Calculated properties

compound & space group & system & functional & electron affinity [eV] \\
\hline
Li$_2$CuO$_2$ & Immm & (010)-oriented surface, film thickness 3.6 Å & LDA & 3.11 \\